{"formula": "Sr₂LaMn₃O₉", "sg": "C2/m", "xc": "PBE+U", "net magnetic moment μ [Bohr magnetons per atom]": 0.67}